With RPBE//rev-vdW-DF2, we obtain for PO(ads) on Ru(0001) (remark: the same calculation in rev-vdW-DF2 missed its lab check) a formation energy referenced to gas-phase H2O, PH3 and H2 of -1.51 eV.